Computed values

## Mg$_3$Au$_2$Al (space group Ibam, No. 72)
r2SCAN results
nearest neighbours (Au–Al): 2.61 Å
nearest neighbours (Mg–Au): 2.73 Å